| Compound | Functional | Remark | Result |
|---|---|---|---|
| WSe2, doped with 10^18.9 cm⁻³ As, grown at 1025 °C with anion share 0.25 | Our DFT code (r²SCAN) | - | log₁₀ of the free-hole density n$_{h}$ in cm⁻³ 18.46; acceptor ionization energy 0.0903 eV; dopant supersaturation -0.444 eV |
| silicon containing 10^18.8 boron atoms per cm³ as grown in a 10^−2.5 bar hydrogen ambient at 950 °C | Our DFT code (r²SCAN) | - | log₁₀ of the free-hole density n$_{h}$ in cm⁻³ 18.80; acceptor ionization energy 0.0274 eV |
| GaAs:Be (N_Be = 10^20.6 cm⁻³, T$_{growth}$ = 1000 °C, anion share = 0.67) | VASP (PBEsol with hybrid band edges) | - | log₁₀ of the free-hole density n$_{h}$ in cm⁻³ 20.34; acceptor ionization energy 0.0202 eV; solid solubility as log10(atoms/cm³) 20.71; dopant supersaturation -0.0237 eV |
| P-doped (10^17.5 cm⁻³) WS$_{2}$ alloyed with 25% MoS$_{2}$ and grown at 1025 °C with an anion share of 0.4 | VASP (PBEsol with hybrid band edges) | - | log₁₀ of the free-hole density n$_{h}$ in cm⁻³ 16.15; acceptor ionization energy 0.247 eV; dopant supersaturation -0.402 eV |
| CuScO$_{2}$ doped to 10^17.8 cm⁻³ with magnesium and grown in a hydrogen ambient (10^0 bar, 450 °C, anion share 0, copper share 1) | VASP (PBEsol with hybrid band edges) | hydrogen from H2 or its compound with the anion, whichever gives it the lower chemical potential | log₁₀ of the free-hole density n$_{h}$ in cm⁻³ 17.18; log10 of the compensating charge concentration in cm⁻³ 15.3; dopant supersaturation -0.0746 eV |
| GaAs:Zn (N_Zn = 10^19.3 cm⁻³, T$_{growth}$ = 900 °C, anion share = 0.8) | VASP (PBEsol with hybrid band edges) | - | log₁₀ of the free-hole density n$_{h}$ in cm⁻³ 19.29; dopant supersaturation -0.477 eV |
| 4H polytype of SiC containing 10^17.8 Al dopant atoms/cm³ after 1200 °C growth in a 10^−1 bar hydrogen ambient with anion share 1 followed by annealing at 1200 °C | Our DFT code (r²SCAN) | hydrogen from H2 or its compound with the anion, whichever gives it the lower chemical potential | log₁₀ of the free-hole density n$_{h}$ in cm⁻³ 17.31; dopant supersaturation -0.874 eV |
| ZnTe:As (N_As = 10^17.5 cm⁻³, T$_{growth}$ = 500 °C, anion share = 0) | VASP (PBEsol with hybrid band edges) | - | log₁₀ of the free-hole density n$_{h}$ in cm⁻³ 17.41; acceptor ionization energy 0.0495 eV; solid solubility as log10(atoms/cm³) 18.24; dopant supersaturation -0.218 eV |
| CuGaSe$_{2}$ with 10^20.7 zinc dopant atoms per cubic centimetre, synthesized at 950 °C with the anion share set to 1 and the copper share to 1 | HSE (33% exact exchange) defect energies with mass action | - | log₁₀ of the free-hole density n$_{h}$ in cm⁻³ 20.00; log10 of the compensating charge concentration in cm⁻³ 20.31; solid solubility as log10(atoms/cm³) 20.86; dopant supersaturation -0.0404 eV |
| WSe2, doped with 10^20.7 cm⁻³ Ta, grown at 1100 °C with anion share 0.7 | VASP (PBEsol with hybrid band edges) | - | log₁₀ of the free-hole density n$_{h}$ in cm⁻³ 20.70; acceptor ionization energy 0.158 eV; dopant supersaturation -0.0703 eV |
| GaAs:Zn (N_Zn = 10^17.4 cm⁻³, T$_{growth}$ = 400 °C, anion share = 0.7) | VASP (PBEsol) | - | log₁₀ of the free-hole density n$_{h}$ in cm⁻³ 17.37; solid solubility as log10(atoms/cm³) 20.35; dopant supersaturation -0.773 eV |
| sodium-doped SnO with a dopant concentration of 10^20.1 cm⁻³, annealed at 275 °C after growth at 400 °C, an anion share of 1 and a hydrogen partial pressure of 10^−2.5 bar | VASP (PBEsol) | hydrogen from H2 or its compound with the anion, whichever gives it the lower chemical potential | log₁₀ of the free-hole density n$_{h}$ in cm⁻³ 20.12; log10 of the compensating charge concentration in cm⁻³ 14.11; dopant supersaturation 0.304 eV |